Compound & System & Method & Remark & E$_{B}$(In 3d) − ⟨E$_{B}$(In 3d, defect-free film)⟩ [eV] \\
\hline
amorphous 3:2:1 indium-gallium-zinc oxide & In atom (neighbours O at 2.04, 2.10, 2.10, 2.12, 2.37 and 2.50 Å; nearest metal Zn at 3.05 Å; 2.33 Å from the defect) at interstitial H (charge +1; as a hydroxyl; nearest metals In at 2.3 Å, In at 2.5 Å, In at 2.6 Å, Zn at 2.7 Å and In at 2.8 Å) & LAK ΔSCF on r2SCAN geometries & not checked against measurements; a learned potential made the glass; without the cell's charged background, about 0.2 eV higher per unit of positive charge & 0.32 \\